Q: What does PBE0-D3(BJ)//ωB97X-D3(BJ) give for gaseous Mo(N(CH3)2)I3 (remark: the singlet is spin-contaminated, so the true gap may be twice this)?
A: The singlet–triplet energy difference (singlet minus triplet) is 30.0 kJ/mol.